Calculated properties

With r2SCAN meta-GGA, we obtain for B2CuO4 in P21/c a calculated density of 3.46 g/cc and a cohesive energy Ec of 5.91 eV atom⁻¹. When B2CuO4 (I-42d) is measured, the density is 3.859 g/cm³ (298 K).

Calculations on Mn3Mo2N6Ni in P-3m1 with r2SCAN meta-GGA yield a calculated density of 6.98 g/cc, an E_hull (compound itself excluded from the hull) of 48 meV per atom, a cohesive energy Ec of 5.01 eV atom⁻¹ and a DOS(EF) of 0.33 per eV per atom.

Calculations on B4KO6 in P-3 with r2SCAN meta-GGA yield a calculated density of 2.26 g/cc and a cohesive energy Ec of 6.30 eV atom⁻¹.

With r2SCAN meta-GGA, we obtain for CaNPd3 in Pm-3m a calculated density of 8.06 g/cc, an E_hull (compound itself excluded from the hull) of 210 meV per atom and a DOS(EF) of 0.61 per eV per atom.

With r²SCAN+U, we obtain for Ba3TiO5 in P4/ncc a calculated density of 5.55 g/cc and an E_hull (compound itself excluded from the hull) of -11 meV per atom.

Calculations on Sb2SeS2 in C2/m with r²SCAN+rVV10 yield a calculated density of 4.74 g/cc, an E_hull (compound itself excluded from the hull) of 26 meV per atom and a cohesive energy Ec of 3.17 eV atom⁻¹.

With r2SCAN meta-GGA, we obtain for CuSi2N3 in Cmc21 a calculated density of 4.52 g/cc, an E_hull (compound itself excluded from the hull) of 136 meV per atom and a cohesive energy Ec of 5.46 eV atom⁻¹.

Calculations on LaNd2Ir6 in Imma with r2SCAN meta-GGA yield a calculated density of 15.53 g/cc, an E_hull (compound itself excluded from the hull) of 2 meV per atom and a DOS(EF) of 0.36 per eV per atom.